compound  symmetry  system  functional  remark  result
Li$_{4}$ZnN$_{2}$ (lithium zinc nitride)  R$\bar{3}$m  -  DFT-LDA  -  mean electron mass 0.66 electron masses
Zr2VMo  R-3m  -  GGA-PBEsol  -  calculated band gap 0.00 eV
BaMg2SeS2  Immm  -  GW (G₀W₀@r2SCAN)  -  calculated band gap 3.28 eV
ZnSr$_{2}$Te$_{2}$F$_{2}$  P$\bar{4}$m2  -  SevenNet-l3i5 (machine-learned potential)  -  lowest optical phonon at the zone centre (negative if imaginary) 52.91 cm⁻¹
SiGe$_{3}$S$_{4}$Se$_{4}$  Imm2  -  HSE06+D3(BJ)  -  calculated band gap 2.19 eV
ScTiFe$_{2}$Re$_{2}$ intermetallic  Imm2  -  MACE-MPA-0 (machine-learned potential)  doubtful: the cell and its end members may not have kept one structure  energy of mixing from ScTiFe4 and ScTiRe4 in the F-43m structure 29.05 meV/atom
Y$_{2}$NiZnSi$_{2}$ (yttrium nickel zinc silicide)  Pmm2  under 2.5 GPa pressure  r2SCAN+rVV10  -  volume 18.3 Å³ per atom
Ca3Mg3Ag2Au4  Cm  -  r²SCAN  -  density 7.434 g/cm³; mean distance to the nearest neighbour 2.817 Å; lattice constant a 8.111 Å; lattice constant b 14.08 Å; lattice constant c 5.422 Å; β of the conventional cell 120.3 °
SrCaAg$_{4}$S$_{4}$ (strontium calcium silver sulfide)  C2/m  -  MS-B86bl  -  energy of formation -0.82 eV per atom
ZrInSn intermetallic  Cmcm  -  r2SCAN+SOC  -  volume 22.7 Å³ per atom
CsK2TlCl4  P2/m  -  r²SCAN  -  lowest optical phonon at the zone centre (negative if imaginary) 31.23 cm⁻¹; mean electronic relative permittivity 2.635; long-wavelength refractive index (mean over directions) 1.623
Ba$_{3}$SrZnCd intermetallic  Amm2  -  PET-MAD-S 1.6 (machine-learned potential)  -  shear modulus (Hill average) 9.55 GPa; Young's modulus (Hill average) 23.67 GPa; highest zone-centre vibration of the computed cell 107.3 cm⁻¹; energy of mixing from Ba4ZnCd and Sr4ZnCd in the Cmmm structure 2.346 meV/atom; Poisson's ratio (Hill average) 0.240; longitudinal speed of sound in a polycrystal 2.543 km/s
Sc4In3N7  R3m  -4.5% uniaxial strain along [0001], other dimensions held  GGA-PBEsol  -  static permittivity 36.7
LiMgInO3  Imm2  -  r2SCAN+rVV10  doubtful  hole mass (harmonic mean over directions) 1.159 m_e
Ba2Zn3  P-3m1  -  GGA-PBEsol  -  resistivity at 300 K 55.9 μΩ cm
SrRbCsSe$_{2}$O$_{8}$  R3m  -  HSE  -  volume 17.6 Å³ per atom